DFT results

A two-dimensional structure of LiGaCl$_{4}$ (lithium gallium chloride) was studied in DFT-PBEsol, where its ionization potential (IP) equals 7.83 eV.
A two-dimensional structure of ordered SnS$_{0.5}$Se$_{0.5}$ was studied in DFT-PBEsol, where its ionization potential (IP) equals 4.30 eV.